Calculated properties

| Compound | Symmetry | System | Method | Remark | Result |
|---|---|---|---|---|---|
| Co | P63/mmc | free-standing (0001) nanofilm (thickness 0.2 nm), 1 atom thick, at 300 K, current in the [1-100] direction | DFT (PBEsol) | not checked against measurements | ballistic conductance per unit width G/W 7.95 G₀/nm; Sharvin conductance per unit cross section GSh/A 3.11 ×10¹⁵ S/m²; Sharvin conductance per unit area relative to the bulk value 2.86; σ/σ_bulk in the constant relaxation time approximation with τ = τ_bulk 3.34; ratio of majority-spin to total ballistic conductance 20 % |
| diffusion of the Al self-interstitial along the coincidence interface of RuAl(110) with Ta-terminated WC-type TaN(0001) | - | 6:10 coincidence cell, rotation angle 24.7°, TaN strained by 1.6% and -0.5% | RPBE | the same calculation in r2SCAN missed its lab check; an idealized interface; the defect's lowest form includes an antisite, and might come apart; a path might leave an antisite behind | migration barrier along the easiest direction, referenced to bulk 0.86 eV; migration barrier in the easiest direction minus the bulk's, plus the segregation energy -0.63 eV |